First-principles data

Compound & System & Method & Remark & ΔE_ads relative to the clean surface (positive = weaker adsorption) [eV] \\
\hline
SiH2Cl2 on Si-terminated CoSi2(111) with 3.4 acac nm⁻² preadsorbed & 1.49 nm² cell, acac: acetylacetonate & rev-vdW-DF2 & this method missed its lab check on clean surfaces; the surface itself rearranges; the layer rearranges into a lower form than its reference; an adsorbed state may be short-lived; the layer has a lower arrangement that the search missed; the clean surface's cell may differ in width & 0.11 \\
SiHI2 adsorbed on (112)-oriented, Si-terminated tetragonal MoSi2 after prior adsorption of 8.1 Cl atoms/nm² & surface cell area 1.24 nm² & optB88-vdW//rev-vdW-DF2 & the same calculation in rev-vdW-DF2 missed its lab check on clean surfaces; the surface itself rearranges; the layer rearranges into a higher form than its reference, and a lower one may exist; an adsorbed state may be short-lived; the layer has a lower arrangement that the search missed; may include a further rebuilding of the surface & 1.66 \\
CH2 adsorbed on Ir(111) precovered with 1.9 (EtCp) per nm² & 1.61 nm² cell & r²SCAN+rVV10//rev-vdW-DF2 & the same calculation in rev-vdW-DF2 missed its lab check on clean surfaces; an adsorbed state may be short-lived; the clean surface's cell may differ in width & 0.13 \\
OH adsorbed on the MeCp-precovered Rh(211) surface (1.7 MeCp/nm²) & surface cell area 1.78 nm² & optB88-vdW//rev-vdW-DF2 & the same calculation in rev-vdW-DF2 missed its lab check on clean surfaces; the layer has a lower arrangement that the search missed; the clean surface's cell may differ in width & -0.05 \\
SiHCl3* on Si-terminated Mo3Si(110) precovered with 8.9 Si*/nm² & surface cell area 1.35 nm² & RPBE//rev-vdW-DF2 & the same calculation in rev-vdW-DF2 missed its lab check on clean surfaces; it binds differently on the clean surface & 0.04 \\
Ni(CO)4 adsorbed on Ni-terminated δ-Ni2Si(100) (axes b < a < c) precovered with 3.8 CO per nm² & 1.05 nm² cell & optB88-vdW//rev-vdW-DF2 & the same calculation in rev-vdW-DF2 missed its lab check on clean surfaces; the layer rearranges into a higher form than its reference, and a lower one may exist; it may split as it lands; an adsorbed state may be short-lived & 0.24 \\
CH3CH2O adsorbed on a (110) molybdenum surface already carrying 2.3 ethylcyclopentadienyl ligands per square nanometer & surface cell area 1.75 nm² & r²SCAN+rVV10//rev-vdW-DF2 & the same calculation in rev-vdW-DF2 missed its lab check on clean surfaces; the clean surface's cell may differ in width & 0.37 \\
WF6* on CH3-precovered Si-terminated t-WSi2(112) (4.8 CH3 per nm²) & surface cell area 1.24 nm² & r²SCAN+rVV10//rev-vdW-DF2 & the same calculation in rev-vdW-DF2 missed its lab check on clean surfaces; it binds differently on the clean surface & 0.91 \\
RuCl2(CO)3(ads) on Cl-precovered Ru(0001) with an Cl areal density of 3.9 × 10^14 cm⁻² & surface cell area 1.02 nm² & RPBE//rev-vdW-DF2 & the same calculation in rev-vdW-DF2 missed its lab check on clean surfaces; the layer rearranges into a higher form than its reference, and a lower one may exist; an adsorbed state may be short-lived; it may split as it lands & 1.07 \\
SiH3SiHSiH3 adsorbed on Si-terminated MnP-structured RhSi(011) (b < a < c) precovered with 12.6 Si nm⁻² & surface cell area 1.58 nm² & RPBE//rev-vdW-DF2 & the same calculation in rev-vdW-DF2 missed its lab check on clean surfaces; an adsorbate has partly split; the search may have missed a lower arrangement of the layer; the clean surface was searched harder than the layer & 0.51 \\
AlH3(N(CH3)3) adsorbed on Al-terminated RuAl(100) precovered with 2.5 (EtCp) per nm² & 1.61 nm² cell & RPBE//rev-vdW-DF2 & the same calculation in rev-vdW-DF2 missed its lab check on clean surfaces; the layer rearranges into a higher form than its reference, and a lower one may exist; the search may have missed a lower arrangement of the layer; the clean surface's cell may differ in width & 1.72 \\
SiCl4 on EtCp-precovered (1.9 nm⁻²) Ni/Si-terminated NiSi(111) & surface cell area 1.54 nm² & optB88-vdW//rev-vdW-DF2 & the same calculation in rev-vdW-DF2 missed its lab check on clean surfaces; the clean surface's cell may differ in width & -0.11 \\
SiHI2 adsorbate on Co/Si-terminated CoSi(100) with a preadsorbed Me-amd density of 3.2 nm⁻² & 1.56 nm² cell, Me-amd: N,N'-dimethylacetamidinate & r²SCAN+rVV10//rev-vdW-DF2 & the same calculation in rev-vdW-DF2 missed its lab check on clean surfaces; the layer has a lower arrangement that the search missed; the slab's lower magnetic state isn't used; the clean surface's cell may differ in width & 1.46 \\
AlH(CH3)/F-covered γ-TiAl(110) (Al-terminated, 17.5 F/nm²) & surface cell area 1.37 nm² & optB88-vdW//rev-vdW-DF2 & the same calculation in rev-vdW-DF2 missed its lab check on clean surfaces; the surface itself rearranges; the layer rearranges into a lower form than its reference; the search may have missed a lower arrangement of the layer; may include a further rebuilding of the surface; it binds differently on the clean surface & 0.28 \\
SiH2Cl2* on Si-terminated TaSi2(10-12) precovered with 11.8 Si*/nm² & surface cell area 1.53 nm² & rev-vdW-DF2 & this method missed its lab check on clean surfaces; an adsorbed state may be short-lived; it binds differently on the clean surface & 0.40 \\
Cu(acac)2 adsorbed on Al-terminated θ-CuAl2(001) precovered with 2.7 CH3CH(CH2)CH3 per nm² & 1.83 nm² cell, acac: acetylacetonate & r²SCAN+rVV10//rev-vdW-DF2 & the same calculation in rev-vdW-DF2 missed its lab check on clean surfaces; the surface itself rearranges; the layer rearranges into a higher form than its reference, and a lower one may exist; it may split as it lands; the search may have missed a lower arrangement of the layer; the clean surface was searched harder than the layer & 0.11 \\
Ti(N(CH3)2)3Cp adsorbed on Si-terminated C54-TiSi2(111) precovered with 8.8 Cl per nm² & surface cell area 1.82 nm² & r²SCAN+rVV10//rev-vdW-DF2 & the same calculation in rev-vdW-DF2 missed its lab check on clean surfaces; may include a further rebuilding of the surface; it binds differently on the clean surface & 0.58 \\